Calculated properties

formula	symmetry	system	experiment	functional	remark	result
MgZn2S3	Pmn21	-	-	r2SCAN	-	calculated largest energy gap near the Fermi level 2.997 eV; calculated energy gap between occupied and unoccupied states 2.997 eV
beta-gallium sesquiselenide	-	phosphorus incorporated on the gallium sublattice (site 2 of 2), 1 of 12 replaced	undoped Ga2Se3 (β, Cc): band gap 2.04 eV (77 K, indirect, electroabsorption)	r2SCAN+rVV10	-	calculated largest energy gap near the Fermi level 1.414 eV; calculated energy gap between occupied and unoccupied states 1.414 eV
monoclinic TaRbSBr<sub>4</sub>	C2	neutral bromine monovacancy (2-fold site), 28-atom supercell	-	HSE06+D3(BJ)	-	calculated largest energy gap near the Fermi level 1.975 eV; calculated energy gap between occupied and unoccupied states 0.734 eV; net spin magnetic moment per cell 1 μ_B; maximum local spin moment 0.436 μ_B
trigonal SnMo<sub>2</sub>S<sub>6</sub>	P3m1	-	-	HSE06+D3(BJ)	-	calculated largest energy gap near the Fermi level 0.494 eV; calculated energy gap between occupied and unoccupied states 0.494 eV
Cs2K2HgSb2	R-3m	Tl substituting for Hg, 1 in 4	-	r2SCAN+D3(BJ)	-	calculated largest energy gap near the Fermi level 0.918 eV; calculated energy gap between occupied and unoccupied states 0.000 eV
trigonal InHgTlCl<sub>6</sub>	P312	neutral native indium interstitial, 27-atom supercell	-	DD-RSH-CAM	doubtful	calculated largest energy gap near the Fermi level 1.879 eV
trigonal barium calcium tantalate (Ba<sub>3</sub>CaTa<sub>2</sub>O<sub>9</sub>)	P-3m1	-	-	r2SCANh	-	calculated largest energy gap near the Fermi level 4.707 eV; calculated energy gap between occupied and unoccupied states 4.707 eV
ilmenite lithium metaniobate	-	-	LiNbO3 (R3c): optical gap 3.78 eV	optB88-vdW	-	calculated largest energy gap near the Fermi level 3.918 eV; calculated energy gap between occupied and unoccupied states 3.918 eV
orthorhombic ditantalum pentoxide (Ta<sub>2</sub>O<sub>5</sub>)	Pmmn	vanadium incorporated on the tantalum sublattice, dopant: V, 25%	undoped Ta2O5 (phase not stated): band gap 4.2 eV (300 K)	HSE06	-	calculated largest energy gap near the Fermi level 3.139 eV; calculated energy gap between occupied and unoccupied states 3.139 eV
ilmenite-type nickel titanium trioxide	-	magnesium incorporated on the nickel sublattice, 1 of 8 replaced	-	HSE06	not the ground state	calculated largest energy gap near the Fermi level 3.999 eV; calculated energy gap between occupied and unoccupied states 3.999 eV; net spin magnetic moment per cell 14 μ_B; maximum local spin moment 1.734 μ_B
monoclinic FeNaSe<sub>2</sub>O<sub>8</sub>	C2/m	-	-	HSE06	-	calculated largest energy gap near the Fermi level 3.292 eV; calculated energy gap between occupied and unoccupied states 3.292 eV; maximum local spin moment 4.198 μ_B
rhombohedral Zn<sub>5</sub>HgTe<sub>6</sub>	R3	-	-	HSE06	-	calculated largest energy gap near the Fermi level 1.768 eV; calculated energy gap between occupied and unoccupied states 1.768 eV